With r2SCAN+U, we obtain for trigonal magnesium metaniobate [P3, No. 143] a density of 5.03 g/cm^3. As measured, MgNb2O6 (columbite, Pbcn) has a density of 5.04 g/cm³. Calculations on monoclinic Cl3 Cr1 Rb1 [C2/c, No. 15] with r2SCAN+rVV10 yield a density of 3.15 g/cm^3, a formation energy ΔE$_{cp}$ relative to the most competing phases of 16 meV/atom and a cohesive energy per atom of 3.54 eV per atom. Calculations on monoclinic Cs3 Ni1 O6 [C2, No. 5] with r2SCAN+U yield a density of 3.70 g/cm^3. Calculations on tetragonal B2 Co2 Th1 [I4/mmm, No. 139] with r²SCAN yield a density of 9.80 g/cm^3, a formation energy ΔE$_{cp}$ relative to the most competing phases of -70 meV/atom, a cohesive energy per atom of 6.03 eV per atom and a density of states at the Fermi energy of 0.33 per eV per atom. Calculations on otavite (CdCO3) [R-3c] with r²SCAN yield a density of 4.98 g/cm^3, a formation energy ΔE$_{cp}$ relative to the most competing phases of -186 meV/atom and a cohesive energy per atom of 4.95 eV per atom. In the lab, it shows a density of 5.03 g/cm³ (otavite, calculated from X-ray cell). Calculations on monoclinic Na3 O2 Rb1 [P2$_1$/m, No. 11] with r²SCAN yield a density of 3.31 g/cm^3, a formation energy ΔE$_{cp}$ relative to the most competing phases of 73 meV/atom and a cohesive energy per atom of 2.82 eV per atom. Calculations on triclinic iron metagermanate [P1, No. 1] with r2SCAN+U yield a density of 5.77 g/cm^3 and a formation energy ΔE$_{cp}$ relative to the most competing phases of 20 meV/atom. With r2SCAN+U, we obtain for brownmillerite Sr$_2$MnAlO$_5$ a density of 4.75 g/cm^3.